DFT results

| Compound | Case | Functional | Largest O–Nb–O bond angle [degrees] |
|---|---|---|---|
| gaseous Nb(O)H(OiPr)2 | name: hydridodiisopropoxooxoniobium | ωB97X-D3(BJ) | 113 |